Calculated properties

- cesium hexafluoroiodate(V) (R-3): PET-MAD-S 1.6 (machine-learned potential) VRH shear modulus G 8.61 GPa, isotropic Young's modulus in the Voigt–Reuss–Hill (VRH) scheme 21.40 GPa, elastic stiffness c11 32.76 GPa, elastic stiffness c12 8.18 GPa, elastic stiffness c13 2.69 GPa, elastic stiffness c33 32.33 GPa
- Fe4Pd4Ni (I4/mmm): EAM (force field) VRH shear modulus G 50.22 GPa, isotropic Young's modulus in the Voigt–Reuss–Hill (VRH) scheme 137.1 GPa, elastic stiffness c11 256.7 GPa, elastic stiffness c12 100.8 GPa, elastic stiffness c13 152.5 GPa, elastic stiffness c33 199.7 GPa
- Mg2Zr2Sc (I4/mmm): SevenNet-0 (machine-learned potential) (remark: doubtful: it relaxed to a cell whose proportions differ from the given one's by over 8%) VRH shear modulus G 10.73 GPa, isotropic Young's modulus in the Voigt–Reuss–Hill (VRH) scheme 30.56 GPa, elastic stiffness c11 74.32 GPa, elastic stiffness c12 56.53 GPa, elastic stiffness c13 64.74 GPa, elastic stiffness c33 94.84 GPa
- Au2AlInO4 (R-3m): PET-OMat-S (machine-learned potential) VRH shear modulus G 41.81 GPa, isotropic Young's modulus in the Voigt–Reuss–Hill (VRH) scheme 113.8 GPa, elastic stiffness c11 177.9 GPa, elastic stiffness c12 84.93 GPa, elastic stiffness c13 98.36 GPa, elastic stiffness c33 375.6 GPa